Simulation summary

Compound & Symmetry & Theory & Cell volume per atom [Å³ per atom] \\
\hline
BiCoSb2 & No. 71 & r2SCAN+rVV10 & 24.0 \\